With r²SCAN+rVV10, we obtain for TlCu3In6SiTe13 in P1 an energy of formation of -0.32 eV per atom.
With r²SCAN, we obtain for HfTaCo in P4/mbm an energy of formation of -0.14 eV per atom.
Calculations on W3MoS8 in #187 with r²SCAN+rVV10 yield an energy of formation of -0.94 eV per atom.
Calculations on In2SbN in #33 with r²SCAN yield an energy of formation of -0.02 eV per atom.
With r²SCANh, we obtain for hafnium tungstate in #15 an energy of formation of -2.67 eV per atom.
Calculations on K14TlY10Sc5S30 in #12 with r²SCAN yield an energy of formation of -2.10 eV per atom.
With rev-vdW-DF2, we obtain for rock-salt SnS in Fm-3m an energy of formation of -0.50 eV per atom. Measurements on SnS (Pnma) find a formation enthalpy of -100 kJ/mol (298 K).
Calculations on WMoN in #57 with r²SCAN yield an energy of formation of -0.29 eV per atom.
With HSE06+D3, we obtain for Ca2TeBrCl in #160 an energy of formation of -2.23 eV per atom.
Calculations on Cu3MgS8 in R-3 with r²SCAN yield an energy of formation of -0.39 eV per atom.
Calculations on Ag2Hg2AsI3 in #26 (no spin) with r²SCAN yield an energy of formation of -0.24 eV per atom.
Calculations on Zr2WC3 in #164 with r²SCAN yield an energy of formation of -0.64 eV per atom.
With HSE06, we obtain for Sn3WO6 in C2/m an energy of formation of -1.55 eV per atom.
With r²SCAN, we obtain for tetragonal chalcocite (cuprous sulfide) an energy of formation of -0.20 eV per atom. In the lab, Cu2S (α) shows a formation enthalpy of -79.5 kJ/mol (298.15 K).
With r²SCAN, we obtain for beryllium carbonate in #91 an energy of formation of -2.06 eV per atom. In experiments on BeCO3 (phase not stated), the formation enthalpy is -1025.1 kJ/mol (298.15 K).
Calculations on Bi3Re3O11 in #201 with r²SCAN yield an energy of formation of -1.52 eV per atom.